compound; space group; case; theory; remark; formation energy [eV atom⁻¹]
tetragonal TaPdPtNi; P4/nmm, No. 129; superlattice period 1 + 1; r2SCAN+rVV10; -; -0.5
CaUSi4; I-4m2; 1 + 1 superlattice; optB86b-vdW; doubtful: it includes the strain energy of another functional's geometry; -0.3
tetragonal TaCo₃; I4/mmm, No. 139; -; DFT-r2SCAN; doubtful: it includes the strain energy of another functional's geometry; 0.0
orthorhombic Sc₃SiS₂; Immm, No. 71; -; TM; doubtful: it includes the strain energy of another functional's geometry; -1.6
monoclinic SrCaVO₃; P2/c, No. 13; superlattice period 2 + 2; r2SCAN+D3(BJ); "not the ground state; doubtful: it includes the strain energy of another functional's geometry"; -2.8
monoclinic Hf₂Zr₂S₇Te; Cm, No. 8; -; rev-vdW-DF2; -; -1.6
monoclinic Mg₂Zn₂Cd₂S₄TeSe; Cm, No. 8; superlattice period 1 + 1; DFT-PBEsol; -; -0.8
orthorhombic MnVFeSi; Pmm2, No. 25; superlattice period 4 + 4; DFT-PBEsol; doubtful; -0.3